Q: What does B3LYP-D4/C-PCM with 12 explicit outer waters give for [Ni(C$_3$H$_3$NS)(H$_2$O)$_5$]2+ (solvent: water) (octahedral, triplet, ligand bound by 1 ring N; ligand, in any protonation state: thiazole)?
A: The ⟨r(Ni–N_ring)⟩ is 2.077 angstrom, the average Ni–O$_w$ bond distance is 2.116 angstrom, the number of H-bonds donated by the solute to the outer waters is 10 and the n$_{HB}$ accepted from outer-shell waters is 4.

Q: What does r²SCAN give for the polar Pca2₁ phase of Hf$_{0.5}$Zr$_{0.5}$O$_2$ with 12.5 cat.% Ce ((111) film at +2% biaxial strain, one quasi-random Hf14Zr14Ce4O64 cell, single domain, axis 1 the long one and 3 along the polarization as counted from fluorite) (remark: not checked against measurements)?
A: The substrate-clamped piezoelectric constant d$_{33}$,f in the out-of-plane direction is -1.86 pm/V.

Q: What does r²SCAN give for a Ga atom (bonded to 4 O; 2.83 Å from the defect) at an O vacancy holding one H (charge +1; as H on metal; the missing O was bonded to 2 In and 2 Zn; nearest metals Zn at 1.8 Å, Zn at 1.8 Å, In at 2.6 Å, In at 2.7 Å and Ga at 2.8 Å) in amorphous InGaZnO$_4$ cooled from the melt at 270 K/ps (remark: not checked against measurements; a learned potential made the glass; without the cell's charged background, about 0.2 eV higher per unit of positive charge; with the core hole its sign may differ)?
A: The initial-state gallium 1s core-electron binding energy minus its mean value in the film without defects is -0.23 eV and the defect-induced initial-state shift in the Ga 1s binding energy of the same atom is -0.01 eV.

Task: estimate the transition-state theory on r²SCAN+rVV10 result for MoOCl4 adsorbed on a full inhibitor layer of acetic acid (bound by AcOH + OH* → C2H3O2* + H2O; 3.4 per nm²) on amorphous SiO2 with 4.1 OH per nm² (1.45 nm² cell) (remark: not checked against measurements; one patch of a glass that a learned potential made; the slab has a lower form; with estimated vibrations).
Answer: Arrhenius E$_a$ for molecular desorption at 400 °C 1.05 eV, log10 of the pre-exponential factor for molecular desorption in s⁻¹ at 400 °C 18.1, log10[k$_{des}$,mol (s⁻¹)] at 250 °C 7.9, log10[k$_{des}$,mol (s⁻¹)] at 400 °C 10.2 and log10[k$_{des}$,mol (s⁻¹)] at 550 °C 11.6